Simulation summary

formula; theory; remark; rate per path of hopping in the second easiest direction (25 °C) [s⁻¹]; rate per path of hopping in the second easiest direction (100 °C) [s⁻¹]; rate per path of hopping in the second easiest direction (250 °C) [s⁻¹]; rate per path of hopping in the second easiest direction (400 °C) [s⁻¹]
Cl adatom on W(211); transition-state theory on r2SCAN+rVV10 with PBEsol's prefactor; "this method missed its lab check on barriers; the program warned about an electronic state; the slab's magnetism may be an artefact"; 6.6e-06; 0.026; 320; 59000
a single O adatom on Cu(110); transition-state theory on PBEsol with r2SCAN+rVV10's prefactor; the same calculation in r2SCAN+rVV10 missed its lab check on barriers; 450000; 9.3e+06; 2.9e+08; 1.9e+09
single Mg adatom on Si(100)-(2×1), with one OH and one H on each dimer, and every OH on the same side of the row; transition-state theory on rev-vdW-DF2; "the same calculation in r2SCAN+rVV10 missed its lab check on barriers; the adatom is only metastable, as it can react with the surface; the search for paths was incomplete; a saddle lies slightly off the traced path; the prefactor is assumed, and may be tenfold off"; 2000; 210000; 4.3e+07; 8.8e+08
single Bi atom adsorbed on the distorted bare (100) surface of cubic TaN; transition-state theory on RPBE with rev-vdW-DF2's prefactor; "the same calculation in r2SCAN+rVV10 missed its lab check on barriers; the saddle is unconfirmed; a soft, vacancy-free slab, unlike the real crystal"; 56000; 1.6e+06; 7e+07; 5.7e+08